{"compound": "Be31InPTe31", "space_group": "P1", "system": "element: Te", "method": "r²SCAN, initial state alone", "mean initial-state estimate of the Te 3d5/2 binding energy [eV]": 571.28, "range of the initial-state estimates of Te 3d5/2 over the sites [eV]": 0.50}